{"formula": "YbHAt", "sg": "P4/nmm", "xc": "r2SCAN+rVV10", "conduction-band density-of-states effective mass [m_e]": 0.75, "effective density of states in the conduction band at 300 K [cm^-3]": 1.6e+19, "energy of the next conduction band above the lowest one [eV]": 0.00, "energy separation ΔE to the next valence band [eV]": 0.00}
{"formula": "Ca4Mg3H14", "sg": "P-62m, No. 189", "xc": "DFT (r2SCAN)", "Bader partial charge averaged over Ca sites [e]": 1.49, "Bader partial charge averaged over Mg sites [e]": 1.68, "Bader partial charge averaged over H sites [e]": -0.79}
{"formula": "AuSn4Sb", "sg": "Cmcm, No. 63", "xc": "DFT (r2SCAN)", "bare plasma frequency ωpl [eV]": 6.13, "Fermi velocity vF (rms) [×10⁵ m/s]": 9.57, "ρ0λ product [×10⁻¹⁶ Ω m²]": 13.1, "minimum plasma frequency [eV]": 4.38, "plasma frequency along the direction where it is highest [eV]": 7.28, "electrical resistivity times electron mean free path (ρ·λ) for transport along the best axis [×10⁻¹⁶ Ω m²]": 9.63}
{"formula": "Ta6Nb5Ir", "sg": "Immm, No. 71", "xc": "DFT (r2SCAN)", "density of states at the Fermi level [per eV per atom]": 0.93}
{"formula": "La3Pd4Zn4", "sg": "Immm, No. 71", "xc": "DFT (r2SCAN)", "V/N [A^3/atom]": 20}
{"formula": "Mg5Ag", "sg": "R32, No. 155", "xc": "DFT (r2SCAN)", "CIELAB lightness": 95, "colour parameter a*": 0.00, "CIELAB yellow-blue coordinate b*": 0.00, "metric chroma C*ab": 1}
{"formula": "LaPdCu4", "sg": "P-6m2", "xc": "DFT (r2SCAN)", "absolute value of the nuclear quadrupole coupling constant of palladium [MHz]": 97.6, "max. NQR freq. (Pd) [MHz]": 29.3}
{"formula": "MnIn2HfO6", "sg": "R3, No. 146", "xc": "r2SCAN+U shifted to the HSE06 gap", "calculated onset–gap separation (E_onset − E_gap) [eV]": 0.41, "direct absorption edge (α = 10 μm⁻¹) [eV]": 4.95, "α_direct at λ = 589 nm [per μm]": 0.00, "ideal PCE at 0.5 μm absorber thickness (direct transitions only) [%]": 5.4}
{"formula": "La2GeO4(CO3)", "sg": "P-1, No. 2", "xc": "r2SCAN + spin-orbit coupling", "energy separation of the spin-split valence bands [meV]": 0.00, "valence-band spin-splitting constant [eV Å]": 0.00, "energy separation of the spin-split conduction bands [meV]": 0.00, "conduction-band spin-splitting coefficient α [eV Å]": 0.00}
{"formula": "Rb3Bi2ScSe6", "sg": "C2/m, No. 12", "xc": "r2SCAN shifted to the HSE06 gap + spin-orbit coupling", "calculated onset–gap separation (E_onset − E_gap) [eV]": 0.26, "direct absorption edge (α = 10 μm⁻¹) [eV]": 2.07, "α_direct at λ = 589 nm [per μm]": 15, "ideal PCE at 0.5 μm absorber thickness (direct transitions only) [%]": 21.4}
{"formula": "HfFeCo", "sg": "Imma, No. 74", "xc": "DFT (r2SCAN)", "n(Hf 5d) per atom summed over filled states": 3.2, "barycentre of the filled part of the Hf 5d band referenced to the Fermi energy [eV]": -2.64, "n(Fe 3d) per atom summed over filled states": 6.7, "barycentre of the filled part of the Fe 3d band referenced to the Fermi energy [eV]": -2.83, "n(Co 3d) per atom summed over filled states": 7.8, "barycentre of the filled part of the Co 3d band referenced to the Fermi energy [eV]": -2.39}
{"formula": "Rh4Si5", "sg": "P2_1/m, No. 11", "xc": "DFT (r2SCAN)", "C44 [GPa]": 96.2, "C55 [GPa]": 115, "C66 [GPa]": 112, "C15 [GPa]": -8.4, "C25 [GPa]": 4.7, "C35 [GPa]": -1.0}
{"formula": "CdPdRh2O6", "sg": "Cmmm, No. 65", "xc": "DFT (r2SCAN)", "bare conduction-electron plasma energy Ep [eV]": 2.04, "lowest bare plasma energy over all polarisations [eV]": 1.21, "energy of the lowest plasmon mode [eV]": 8.35, "solar absorptance αs (opaque) [%]": 69, "visible light transmission (VLT) through a 10 nm film [%]": 51, "width of the hyperbolic region [eV]": 0.00}
{"formula": "Ba2ScPd7P3", "sg": "I-4m2, No. 119", "xc": "DFT (r2SCAN)", "bare plasma frequency ωpl [eV]": 3.32, "Fermi velocity vF (rms) [×10⁵ m/s]": 4.78, "ρ0λ product [×10⁻¹⁶ Ω m²]": 22.3, "minimum plasma frequency [eV]": 1.45, "plasma frequency along the direction where it is highest [eV]": 3.93, "electrical resistivity times electron mean free path (ρ·λ) for transport along the best axis [×10⁻¹⁶ Ω m²]": 16.0}
{"formula": "AmZnPO", "sg": "R-3m, No. 166", "xc": "DFT (r2SCAN)", "imaginary part of the interband dielectric function at 3 eV": 4.0, "imaginary part of the interband dielectric function at 5 eV": 11}
{"formula": "laurionite (lead chloride hydroxide)", "xc": "DFT (r2SCAN)", "C44 [GPa]": 5.6, "C55 [GPa]": 11.7, "C66 [GPa]": 13.0}
{"formula": "C6H11NO2", "sg": "P-1, No. 2", "xc": "r2SCAN+rVV10", "n(N 2p) per atom summed over filled states": 3.9, "VBM-referenced center of mass of the occupied N 2p partial DOS [eV]": -6.77}
{"formula": "AgGaTeSe", "sg": "I2_12_12_1, No. 24", "xc": "r2SCAN+rVV10", "Bader partial charge averaged over Ag sites [e]": 0.25, "Bader partial charge averaged over Ga sites [e]": 0.90, "Bader partial charge averaged over Te sites [e]": -0.42, "Bader partial charge averaged over Se sites [e]": -0.72}
{"formula": "MgPd3Al3", "sg": "R-3m", "xc": "DFT (r2SCAN)", "shortest Pd–Al bond length [Å]": 2.58, "shortest Mg–Pd bond length [Å]": 2.65}
{"formula": "ordered Zr0.5Ti0.5SiSe", "sg": "P4mm, No. 99", "xc": "DFT (r2SCAN)", "V/N [A^3/atom]": 18}
{"formula": "Ni2Pt", "sg": "C2/m, No. 12", "xc": "r2SCAN + spin-orbit coupling", "MAE density [MJ/m³]": 4.54, "magnetocrystalline anisotropy energy [meV per magnetic atom]": 0.53, "μ₀H_K [T]": 18, "magnetic hardness parameter √(K/(μ₀M_s²))": 3.77, "theoretical maximum energy product [kJ/m³]": 80, "spin magnetization [T]": 0.63}
{"formula": "Cu2MnO5", "sg": "P-1", "xc": "r2SCAN+U", "spacing between the uppermost valence band and the next one of like spin [eV]": 0.07}
{"formula": "SrLaON", "sg": "P4/mmm, No. 123", "xc": "DFT (r2SCAN)", "rigidity modulus [GPa]": 66.4, "Young's modulus E [GPa]": 166, "negative ratio of transverse to axial strain": 0.25, "D_calc [g/cm³]": 5.93, "bulk modulus [GPa]": 112, "universal elastic anisotropy index": 0.01}
{"formula": "C10H11ClCuN4O", "sg": "P-1, No. 2", "xc": "r2SCAN+rVV10 shifted to the HSE06 gap", "long-wavelength refractive index": 1.75, "ε∞": 3.07, "real part of the complex refractive index at 589 nm": 1.79, "birefringence Δn at long wavelengths": 0.257, "optical anisotropy Δn (589 nm)": 0.291, "constringence": 26}